Computed values

1. Pd₂Ni₃(0 0 1) (C2/m), 16.4 Å thick layer: PBEsol (remark: doubtful: it includes the strain energy of another functional's geometry) surface energy γ 2.44 J/m^2
2. Na₂MnCl₄(0 1 0) (Pbam), 12.0 Å thick layer: PBE+U (remark: doubtful: it includes the strain energy of another functional's geometry) surface energy γ 0.21 J/m^2
3. Y2Re2AlSb (Amm2), (010) surface, 8.4 Å film: PBE (remark: doubtful: it includes the strain energy of another functional's geometry) surface energy γ 1.60 J/m^2
4. cubic BAs (F-43m), (110) surface, 15.3 Å film: LDA (remark: doubtful: it includes the strain energy of another functional's geometry) surface energy γ 1.83 J/m^2